compound & symmetry & system & theory & remark & result \\
\hline
NbC & I4/mmm & under +1.6% of biaxial strain in the (001) plane & rSCAN & - & D(E) averaged from about 0.4 eV below to about 0.4 eV above E$_F$ 0.356 states/eV per atom \\
HfReSi & P31m & neutral Hf-on-Re antisite, 27-atom cell & vdW-DF-cx & - & D(E) averaged from about 0.4 eV below to about 0.4 eV above E$_F$ 0.370 states/eV per atom \\
FeB-type hafnium monosilicide & - & Nb substitutional on Hf, doped with 12.5% niobium & DFT (PBE) & - & D(E) averaged from about 0.4 eV below to about 0.4 eV above E$_F$ 0.322 states/eV per atom \\
iron carbide & R$\bar{3}$c, rhombohedral & - & DFT (PBE) & - & D(E) averaged from about 0.4 eV below to about 0.4 eV above E$_F$ 0.883 states/eV per atom; degree of spin polarisation around E$_F$ -35.95 %; maximum local spin moment 1.794 Bohr magnetons \\
Al6N5P & P3m1 & neutral Al vacancy (site 1 of 6), 36-atom cell & r²SCAN+rVV10 & doubtful & D(E) averaged from about 0.4 eV below to about 0.4 eV above E$_F$ 0.154 states/eV per atom \\
CdAl$_4$ & R$\bar{3}$m, rhombohedral & - & optB88-vdW & doubtful & D(E) averaged from about 0.4 eV below to about 0.4 eV above E$_F$ 0.366 states/eV per atom \\
WCuAl$_4$ & Cmme, orthorhombic & Ni substitutional on Cu, substitution level 1/6 & DFT (PBEsol) & - & D(E) averaged from about 0.4 eV below to about 0.4 eV above E$_F$ 0.428 states/eV per atom \\
Ca$_2$As$_5$P & Cm, monoclinic & - & DFT-LDA & - & D(E) averaged from about 0.4 eV below to about 0.4 eV above E$_F$ 0.118 states/eV per atom \\